Calculated properties

crystal	case	functional	remark	nuclear quadrupole interaction constant C_Q(¹¹⁵In) [MHz]
amorphous phase of InGaZnO4 (3 K/ps quench)	In atom (bonded to 5 O at 2.04 to 2.40 Å), quenched sample no. 4, free of defects	r2SCAN with semicore states	such values missed their lab check, which had only other elements; a learned potential made the glass	-203